Computed values

[TASK] O_i close to the Si(110)–SiO2 boundary, 1.2 Å from interface 2 into the Si, q = 0: bonded to 2 Si, q = -2: bonded to 2 Si (remark: one site in one model; one charge is only metastable; its rebonding leaves an atom further out short of a bond; a charge may be bound only by the small cell; the same calculation in HSE06 missed its lab check): transition level above valence band of Si (0/-1) = 3.82 eV
[TASK] O vacancy with added H and OH near the interface of HfO2/SiO2 on Si(001), located 0.1 Å into the amorphous SiO2 film from interface 1, the upper (001) silicon surface (remark: one site in one model; one charge is only metastable; a lower structure may be missing; the same calculation in HSE06 missed its lab check): transition level above valence band of Si (+2/+1) = -0.04 eV, transition level above valence band of Si (+2/0) = -0.55 eV, transition level above valence band of Si (+1/0) = -1.06 eV
[HISS] Cl-decorated regular Si-Si bond near the Si4O5N2/Si(001) interface, in the silicon, 1.0 Å away from interface 1 (remark: one site in one model; the passivant doesn't stay bonded at the defect; the same calculation in HSE06 missed its lab check): transition level above valence band of Si (+1/-1) = 0.84 eV